r²SCAN+rVV10 gives NaCr4Rh(CO)20(C2HNF2)3(CN)F2 (P1) a site magnetic moment (max.) of 1.38 Bohr magnetons and a saturation magnetization of 0.04 T.
DFT (r2SCAN) gives the (01-13) surface of ScTa3N4 (P-3m1) an E_surf of 2.01 J/m2.
learned potential, on a structure that it relaxed and DFT didn't gives the (111) facet of CIr2W3Zn (Fd-3m) (slab: large) a N adsorption energy from a machine-learned potential (geometry optimized with that potential, not DFT) of -1.37 eV, an O adsorption energy from a machine-learned potential (geometry optimized with that potential, not DFT) of -1.32 eV and an adsorption energy of N relative to that of O from a machine-learned potential, on a structure relaxed with that potential rather than DFT of -0.05 eV.
r²SCAN+U ΔSCF predicts that BaCaO4Si (Pnma) has a Stokes shift energy of trivalent cerium of 0.41 eV.
r²SCAN+rVV10 gives CrGe3Te5 (P3m1) (remark: the magnetic order is undecided) a site magnetic moment (max.) of 3.19 Bohr magnetons, a saturation magnetization of 0.00 T, an abs(P(E_F)) of 0.00 % and a FM stabilisation energy against the most favourable competing order of -1 meV per magnetic atom.
RPBE gives the (0001) facet of Pt8Ru (P-31m) a RPBE-calculated hydrogen adsorption energy ΔE_H* of -0.21 eV, a RPBE-calculated oxygen adsorption energy ΔE_O* of 1.74 eV and a RPBE adsorption energy of H relative to that of O of -1.95 eV.
Measurements on Pd7Se4 (P21212) find a density of 9.39 g/cm³ (annealed at 405 C). hybrid DFT (HSE06) predicts that Pd7Se4 (P2_12_12) has a crystallographic density D_x of 9.21 g/cc and an energy relative to competing phases of 22 meV atom⁻¹.
DFT (r2SCAN) gives the (01-1) facet of Al7GaLa7O24Pb (P1) an E_surf of 1.55 J/m2.